Simulation summary

With DFT-PBEsol, we obtain for TiWCr2N2 (P4mm) (remark: without LO-TO splitting) a highest phonon wavenumber at q = 0 (without LO–TO splitting) of 624 cm-1.
Calculations on Pt substituting for Ru in TiRu4Al3 (I4/mmm) (1 in 16) with DFT (r2SCAN) yield an energy of substitution of -1.39 eV.
With hybrid DFT (HSE06), we obtain for BiSc<sub>2</sub>Se (R-3m, #166) a calculated electronic band gap of 0.00 eV.
Calculations on the (0 0 1) ScSmSi surface (I4/mmm, #139) (7.8-Å-thick slab) with HSE12s yield a calculated electronic band gap of 0.00 eV.